{"compound": "scandium nickel phosphide ScNiP", "space_group": "Pnma", "system": "(001) facet, 14.0 Å film", "method": "TASK", "calculated bandgap energy [eV]": 0.00}
{"compound": "scheelite-type strontium tungsten oxide", "system": "Mn-for-W substitution, 1 in 8", "method": "PBEsol", "ΔE_sub [eV]": 3.97}